tetragonal Hf3SeS (P4/nmm) was studied in r2SCAN+D4, where its shear modulus G equals 52 GPa and its modulus of elasticity equals 126 GPa.
orthorhombic ReSc2B3 (Cmcm) was studied in r2SCAN meta-GGA, where its shear modulus G equals 140 GPa and its modulus of elasticity equals 333 GPa.
monoclinic WTiO4 (P2/m) was studied in r2SCAN+U, where its shear modulus G equals 100 GPa and its modulus of elasticity equals 264 GPa.
Mg8Bi7 (P-3m1) was studied in r2SCAN+rVV10, where its shear modulus G equals 6 GPa and its modulus of elasticity equals 16 GPa.